## CsNa2HgF6 in C2/m
DFT-r2SCAN results
E(VB) − E(VB−1) in the spin channel of the valence-band maximum: 0.14 eV

## monoclinic BaPb<sub>2</sub>MnBr<sub>8</sub> (barium lead manganese bromide) in P2/m, no. 10
r2SCAN+U+rVV10 results
E(VB) − E(VB−1) in the spin channel of the valence-band maximum: 0.16 eV

## MgMn4Ta4Nb4O24 in P2
r2SCAN+U results
E(VB) − E(VB−1) in the spin channel of the valence-band maximum: 0.02 eV

## tetragonal Ag<sub>2</sub>CuBr<sub>4</sub> (silver copper bromide) in I-42m, no. 121
r2SCAN+rVV10 results
E(VB) − E(VB−1) in the spin channel of the valence-band maximum: 0.13 eV

## orthorhombic Sr<sub>2</sub>MoO<sub>4</sub> (strontium molybdenum oxide) in Pbca, no. 61
r2SCAN+U results
E(VB) − E(VB−1) in the spin channel of the valence-band maximum: 0.00 eV

## LaCoTcO6 in P312
r2SCAN+U results
E(VB) − E(VB−1) in the spin channel of the valence-band maximum: 0.84 eV

## triclinic SrCuMgP<sub>2</sub>O<sub>8</sub> in P-1, no. 2
DFT-r2SCAN results
E(VB) − E(VB−1) in the spin channel of the valence-band maximum: 0.24 eV

## tetragonal AgPbPuCl<sub>6</sub> (silver lead plutonium chloride) in P4<sub>2</sub>nm, no. 102
r2SCAN+rVV10 results
E(VB) − E(VB−1) in the spin channel of the valence-band maximum: 0.00 eV
E<sub>VBM</sub> − E<sub>VBM</sub>(opposite spin): 1.05 eV

## monoclinic CuPb<sub>2</sub>Li<sub>2</sub>B<sub>4</sub>O<sub>10</sub> in C2/c, no. 15
DFT-r2SCAN results
E(VB) − E(VB−1) in the spin channel of the valence-band maximum: 0.63 eV

## Ag3ReCl7 in Cm
r2SCAN+rVV10 results
E(VB) − E(VB−1) in the spin channel of the valence-band maximum: 0.01 eV

## monoclinic RbCo<sub>2</sub>ScCl<sub>8</sub> (rubidium cobalt scandium chloride) in C2/m, no. 12
r2SCAN+U+rVV10 results
E(VB) − E(VB−1) in the spin channel of the valence-band maximum: 0.00 eV

## cubic Sr<sub>6</sub>MnO<sub>8</sub> (strontium manganese oxide) in Fm-3m, no. 225
r2SCAN+U results
E(VB) − E(VB−1) in the spin channel of the valence-band maximum: 0.00 eV

## monoclinic Ag<sub>2</sub>MnF<sub>8</sub> (silver manganese fluoride) in C2/m, no. 12
r2SCAN+U results
E(VB) − E(VB−1) in the spin channel of the valence-band maximum: 0.01 eV

## Sr2NdCu2GaO7 in Ima2
DFT-r2SCAN results
E(VB) − E(VB−1) in the spin channel of the valence-band maximum: 0.00 eV

## Gd(OH)3 in P63/m
DFT-r2SCAN results
E(VB) − E(VB−1) in the spin channel of the valence-band maximum: 0.56 eV

## Tl2CuHgCl6 in C2/m
r2SCAN+rVV10 results
E(VB) − E(VB−1) in the spin channel of the valence-band maximum: 0.28 eV